[r2SCAN] Mo₇Ta [P4/mmm], neutral molybdenum vacancy (VMo) (site 3 of 4), 32-atom cell: density of states N(E) averaged over approximately EF ± 0.4 eV = 0.597 states/eV per atom
[PBEsol] Ca₂CoN₂Ni [Pmmm], neutral nitrogen vacancy (VN) (next to 2 Co), 24-atom cell (remark: doubtful: the cells may be in different spin or electronic states, so their differences needn't come from the stated change): density of states N(E) averaged over approximately EF ± 0.4 eV = 0.640 states/eV per atom
[HSE06] Cr3Si-type Nb₃Rh, tantalum incorporated on the niobium sublattice (TaNb), 1 in 24: density of states N(E) averaged over approximately EF ± 0.4 eV = 0.553 states/eV per atom
[HSE12s] Ba3Pd2Zn4 [C2/m], Li substituting for Zn (next to 1 Pd and 2 Zn), 1 in 12: density of states N(E) averaged over approximately EF ± 0.4 eV = 0.547 states/eV per atom